crystal, space group, case, expt., method, remark, result
ordered GeS0.25Se0.25Te0.5, C2/m, -, -, SevenNet-0 (machine-learned potential), -, volume 24.4 Å³ per atom
ordered W0.75Mo0.25O3, Pmm2, at 12 GPa, -, DFT (r2SCAN), -, first-shell W bond distance (max.) 1.874 Å; relative volume variation -5.968 %
Cu2CoGaSe4, Fmm2, spins parallel, -, vdW-DF2, -, D(E) averaged from about 0.4 eV below to about 0.4 eV above E_F 0.480 states/eV per atom; degree of spin polarisation around E_F 8.93 %; largest atomic spin magnetic moment 1.754 μ_B
CsNaCd2P2, P4mm, -, -, vdW-DF2, -, formation energy from the elements -0.40 eV/atom
CH6N3O4Re, P-1, at 6 GPa, -, DD-RSH-CAM+SOC, -, calculated band gap 5.94 eV
CsCrSb2S7, C2, -, -, DFT (PBEsol), -, formation energy from the elements -0.38 eV/atom
NbSbTe, P4/nmm, on the lattice of PuSbTe, -, DFT-LDA, -, D(E) averaged from about 0.2 eV below to about 0.2 eV above E_F 1.061 states/eV per atom
orthorhombic MgSiN2, -, "+1.6% uniaxial strain along [001], other dimensions held", -, DFT (PBEsol), -, "orientationally averaged effective hole mass (harmonic average) 1.436 m0; strain energy 2.610 meV/atom; σ (uniaxial, tension positive) 5.086 GPa"
Mg5HgS4Se2, P3m1, -4.5% biaxial strain in the (11-20) plane, -, hybrid DFT (HSE06), -, optical absorption threshold at 10 per micron 4.245 eV; reflectance at 589 nm 14.98 %; refractive index at 589 nm 2.263; k (589 nm) 0.006; refractive index at 193 nm 2.807; k (193 nm) 0.879
wurtzite ZnTe, -, -2% uniaxial strain along [11-20], unstrained ZnTe (F-43m): hole mass 0.6 m_e (300 K), DFT (r2SCAN), -, "orientationally averaged effective hole mass (harmonic average) 0.285 m0; strain energy 2.572 meV/atom; σ (uniaxial, tension positive) -1.412 GPa"
CuAgIrBr6, R3, +2.4% biaxial strain in the (0001) plane, -, optPBE-vdW, doubtful: the smearing may have much effect on the result, net magnetic moment μ 0.10 μB per atom
CoAg6, R-3m, -, -, PET-OMat-S (machine-learned potential), -, lowest optical phonon frequency at Γ (imaginary shown as negative) 57.29 cm⁻¹
Mg7In, P-6m2, -, -, DFT (PBEsol), -, volume 22.4 Å³ per atom
BaYPd4, F-43m, -, -, PET-OMAD-S (machine-learned potential), -, polycrystalline longitudinal sound velocity 3.876 km/s; shear sound speed (polycrystalline) 1.717 km/s; θ_D from elastic constants 214.8 K
Ba5SnS6, C2/m, -, -, DFT (r2SCAN), -, calculated band gap 2.18 eV
Au2CdGeS4, Pmn21, -, -, DFT (r2SCAN), -, volume 23.4 Å³ per atom
Cs2InSb, P21/m, +0.5% uniaxial strain along [010], -, DFT (PBEsol), doubtful: the gap is so narrow that the bands may be inverted, average electron effective mass 0.55 m0
Cu3Al2InSe6, C2, -, -, PET-OMat-S+D3(BJ) (machine-learned potential), -, formation energy from the elements -0.42 eV/atom
Ti8PdAuZn2, I4/mmm, -, -, PET-OMAD-S (machine-learned potential), -, elastic stiffness c44 90.30 GPa; ν_H 0.354; polycrystalline longitudinal sound velocity 4.936 km/s; shear sound speed (polycrystalline) 2.347 km/s; θ_D from elastic constants 312.6 K
Sr3Ge2O7, I4/mmm, -, -, hybrid DFT (HSE06), -, calculated smallest direct gap 3.887 eV
SnB2VO6, R-3, -0.8% uniaxial strain along [0001], -, DFT (r2SCAN), -, volume 10.8 Å³ per atom
PbInN, P4/nmm, -, -, DFT-LDA, -, volume 19.4 Å³ per atom
Cd2Pd6B, Fm-3m, -, -, DFT-LDA, doubtful: it includes the strain energy of another functional's geometry, formation energy from the elements -0.44 eV/atom
C10H22MnN4O16P4, P-1, at 7.5 GPa, -, HSEsol, -, calculated band gap 4.46 eV